- trigonal Ge2BiGaTe5 (space group P3m1, trigonal): LDA atomic volume 27 A^3/atom
- K2PtSeS (space group Pmmm), -2.4% biaxial strain in the (001) plane: PBE (remark: without LO-TO splitting) highest optical phonon frequency at Γ 334 1/cm
- Ga2Al2N3Sb (space group Pm): SCAN density of states within about 0.2 eV of the Fermi energy 0.229 states/eV per atom
- MnRu2Co (space group P3m1), on the lattice of MnFe2Co: r2SCAN calculated energy band gap 0.0 eV
- rhombohedral GaAs (space group R-3m, rhombohedral): PBEsol calculated density 5.217 g/cc, mean distance to the closest neighbouring atom 2.456 Å, unit-cell edge length a 4.005 Å, c lattice constant 19.89 Å, average nearest-neighbor distance at the 4-coordinate As site 2.463 Å [measured: GaAs (zincblende, F-43m): density = 5.316 g/cm³ (300 K)]
- tetragonal Sr3ZrTi2O9 (space group P4/mmm, tetragonal), +2% biaxial strain in the (110) plane: PBEsol strain energy 10.00 meV/atom, ⟨σ_∥⟩ (tension positive) 6.386 GPa
- AlGa2N3 (space group P-3m1), on the lattice of AlSc2N3: r2SCAN Voigt–Reuss–Hill shear modulus 85.62 GPa, Young's modulus (Voigt–Reuss–Hill average) 210.3 GPa, stiffness matrix element C11 343.3 GPa, stiffness matrix element C12 47.16 GPa, stiffness matrix element C13 -10.17 GPa
- tetragonal PbCdSTe (space group P4/mmm, tetragonal), at 2 GPa: PBE unit-cell edge length a 4.350 Å, c lattice constant 5.812 Å, calculated density 7.235 g/cc, mean distance to the closest neighbouring atom 2.906 Å, min. Cd–1NN distance 2.906 Å, maximum distance from Cd to its first-shell neighbors 3.076 Å
- monoclinic Ga2Al2N3As (space group Pm, monoclinic): SCAN density of states within about 0.2 eV of the Fermi energy 0.014 states/eV per atom
- monoclinic Zr2WAlN4 (space group Cm, monoclinic): rev-vdW-DF2 atomic volume 11 A^3/atom
- orthorhombic PdNiSn2 (space group Pmc2_1, orthorhombic), +1.5% uniaxial strain along [010]: PBE density of states within about 0.2 eV of the Fermi energy 0.278 states/eV per atom
- ZrSnSe4, sheet: PET-OMat-S (machine-learned potential) (remark: without LO-TO splitting) highest optical phonon frequency at Γ 247 1/cm
- YGaAl2N4 (space group C2/m): LDA atomic volume 10 A^3/atom
- SrCu2O2 (space group I41/amd): SCAN calculated energy band gap 2.1 eV [measured: band gap = 3.2 eV (p-type)]
- Ga4TeSe2S (space group P3m1), P3m1 order with 0% unlike pairs: PET-MAD-S 1.6 (machine-learned potential) (remark: doubtful: it includes the strain energy of another functional's geometry) ΔE relative to the P3m1 ordered structure (25% unlike pairs) -0.887 meV/atom
- tetragonal EuAl4 (space group I4/mmm, tetragonal): PBEsol maximum atom-resolved spin moment 6.535 μ_B
- Ba2FeNbO6 (space group I4/mmm): r2SCAN calculated density 6.458 g/cc, mean distance to the closest neighbouring atom 2.180 Å
- tetragonal Co3Pt2Cu3 (space group P4mm, tetragonal): AM05 density of states within about 0.2 eV of the Fermi energy 0.876 states/eV per atom, spin polarisation in the vicinity of the Fermi level -56.08 %, maximum atom-resolved spin moment 1.832 μ_B
- trigonal Sr2ZrSnS6 (space group P-3m1, trigonal): PBE atomic volume 25 A^3/atom
- orthorhombic ordered Si0.5Sn0.5 (space group Imm2, orthorhombic), +2.4% biaxial strain in the (001) plane: PBE maximum distance from Si to its first-shell neighbors 2.655 Å, perpendicular strain ε_⊥ along the (001) normal -1.990 %
- rhombohedral CoCdO3 (space group R-3, rhombohedral): PBEsol (remark: doubtful: differences from other cells or methods may come from unequal k-meshes, smearings or other settings) spin polarisation in the vicinity of the Fermi level -87.49 %
- CoAl3 (space group Pm-3m): LDA (remark: without LO-TO splitting) highest optical phonon frequency at Γ 422 1/cm
- In2GaSb3 (space group Imm2): LDA incompressibility 49 GPa
- rhombohedral WMoS3Se (space group R3m, rhombohedral), +3% biaxial strain in the (0001) plane: rev-vdW-DF2 perpendicular strain ε_⊥ along the (0001) normal -1.793 %
- orthorhombic Fe3CoPdNi7 (space group Pmm2, orthorhombic), +1.5% biaxial strain in the (001) plane: PBEsol maximum distance from Fe to its first-shell neighbors 2.584 Å, perpendicular strain ε_⊥ along the (001) normal -1.780 %
- trigonal CSiO4 (space group P-3m1, trigonal): PBE atomic volume 14 A^3/atom
- orthorhombic ordered W0.5Mo0.5 (space group Cmmm, orthorhombic), +0.8% uniaxial strain along [001]: PET-OMat-S (machine-learned potential) (remark: without LO-TO splitting) highest optical phonon frequency at Γ 236 1/cm
- trigonal Hf6CO (space group P312, trigonal): PBEsol formation enthalpy -1.0 eV/atom
- trigonal Ge2InSbTe5 (space group P-3m1, trigonal): rev-vdW-DF2 density of states within about 0.4 eV of the Fermi energy 0.233 states/eV per atom
- orthorhombic ordered Sn0.7Si0.3 (space group Imm2, orthorhombic): PBEsol unit-cell edge length a 3.811 Å, b-axis length 5.689 Å, c lattice constant 22.09 Å, calculated density 6.348 g/cc, mean distance to the closest neighbouring atom 2.757 Å, min. Sn–1NN distance 2.718 Å
- trigonal Sc2Ge2S5 (space group P-3m1, trigonal): PBE+D2 hole effective mass (harmonic mean over directions) 0.573 mₑ
- AuMnSn (space group F-43m): r2SCAN (remark: without LO-TO splitting) highest optical phonon frequency at Γ 157 1/cm